DFT results

DFT-r2SCAN gives NbMnLiO4 (P4322) a largest spin moment on one atom of 4.490 μB.
When Cr2ZnSe4 (Fd-3m) is measured, the ordered moment is 3 μB (for Cr, 4.2 K). DFT-HSE06 gives Cr2ZnSe4 (Fd-3m) a largest spin moment on one atom of 3.219 μB.
r2SCAN+D3(BJ)-ATM predicts that a neutral Ga vacancy defect (Vac_Ga) in AlGaS3 (R3c) (40-atom supercell) has a largest spin moment on one atom of 0.210 μB.
LAK gives Rb2CrF6 (Fm-3m) a largest spin moment on one atom of 2.075 μB.
DFT (LDA) predicts that the (110) surface of Heusler MnCo2Si (t_film = 7.8 Å) has a largest spin moment on one atom of 3.127 μB.
AM05+U predicts that SbFeSe3 (R3) has a largest spin moment on one atom of 3.640 μB.
DFT (LDA) gives the (0001) surface of GdCl3 (P63/m) (8.1 Å film) a largest spin moment on one atom of 7.088 μB.
rVV10 gives a sheet of VMoO5 (P4/n) (1 layer) a largest spin moment on one atom of 0.554 μB.
DFT-HSE06 predicts that a neutral Ge antisite on the Sb site (Ge_Sb) (site 2 of 2) in a sheet of GeSb2Se4 (28-atom supercell) has a largest spin moment on one atom of 0.133 μB.
DFT-HSE06 predicts that a neutral W vacancy defect (Vac_W) (next to 6 S) in WSSe (P-6m2) (24-atom supercell) has a largest spin moment on one atom of 0.000 μB.
Measurements on BiFeO3 (R3c) find an ordered moment of 3.75 μB (R3c, for Fe). DFT-PBE gives rhombohedral BiFeO3 (R3c) a largest spin moment on one atom of 3.483 μB.
DFT-r2SCAN predicts that a neutral Ti vacancy defect (Vac_Ti) in TiSi2C3 (I-4m2) (54-atom supercell) has a largest spin moment on one atom of 0.233 μB.
DFT-PBEsol gives ordered K0.5Rb0.5MnF3 (Fm-3m) (remark: not the ground state) a largest spin moment on one atom of 4.462 μB, a shear modulus (Hill average) of 31.97 GPa, a Young's modulus (Hill average) of 84.02 GPa, a highest zone-centre vibration of the computed cell of 502.5 cm⁻¹, an energy of mixing from RbMnF3 and KMnF3 in the Pm-3m structure of 0.731 meV/atom and a Poisson's ratio (Hill average) of 0.314.
DFT-r2SCAN predicts that VTi2HfO8 (P2) has a largest spin moment on one atom of 0.968 μB.
DFT-r2SCAN gives Zn18Te17Cl (R3m) (remark: doubtful) a largest spin moment on one atom of 0.013 μB.
DFT-PBE predicts that BaSrTiVO6 (Pmmm) (remark: doubtful: the smearing may have much effect on the result) has a largest spin moment on one atom of 0.845 μB.
DFT-PBE predicts that the (101) surface of BaCo2As2 (I4/mmm) (11.0 Å film) (remark: doubtful) has a largest spin moment on one atom of 0.000 μB.
DFT-PBE gives hexagonal Gd2O3 (P-3m1) a largest spin moment on one atom of 6.772 μB.
DFT (LDA) predicts that the (110) surface of PtVSi (F-43m) (t_film = 4.1 Å) has a largest spin moment on one atom of 1.058 μB.
DFT-HSE06 predicts that the (100) surface of TiBrCl (P4/nmm) (11.5 Å film) has a largest spin moment on one atom of 1.563 μB.
B3LYP gives a Sb-on-Zn substitution (Sb_Zn) in Co2ZnS4 (I41/amd) (1-in-4 replacement) a largest spin moment on one atom of 0.237 μB.
RPBE gives SbNiO3 (R3) a largest spin moment on one atom of 1.466 μB.
rev-vdW-DF2 gives an atomically thin sheet of Mn2PAsS6 (Cm) (layer count 1) a largest spin moment on one atom of 1.979 μB.
DFT (LDA) predicts that the (11-20) surface of O3-CrKS2 (t_film = 3.6 Å) has a largest spin moment on one atom of 2.952 μB.
optB88-vdW predicts that the (001) surface of NbNiO4 (P2/c) (t_film = 5.0 Å) has a largest spin moment on one atom of 0.709 μB.
DFT-PBEsol predicts that the (11-20) surface of FeMgO2 (R-3m) (t_film = 5.9 Å) has a largest spin moment on one atom of 3.525 μB.
DFT-PBE predicts that a Ge-on-P substitution (Ge_P) (next to 2 Cd and 2 Ta) in TaGaCd2P4 (Pmm2) (1-in-16 replacement) has a largest spin moment on one atom of 0.280 μB.
PBE+U predicts that CoLiCs2F6 (R-3m) has a largest spin moment on one atom of 3.251 μB.
LDA+U gives MnC2O6 (P21/c) a largest spin moment on one atom of 3.239 μB.
DFT-PBEsol gives a N-on-O substitution (N_O) (next to 1 Ge and 2 Si) in ordered Ge0.5Si0.5O2 (Cmmm) (doped with 6.25% nitrogen and biaxially strained by +2% in the (001) plane (tetragonal {001})) (remark: doubtful) a largest spin moment on one atom of 0.295 μB.
DFT-PBEsol gives a neutral native Sn interstitial (Sn_i) in stannite-type SnCoCu2S4 (32-atom supercell) a largest spin moment on one atom of 1.617 μB.
DFT-r2SCAN predicts that a sheet of PbMnCl2I2 (P2/m) (2 layers) has a largest spin moment on one atom of 4.522 μB.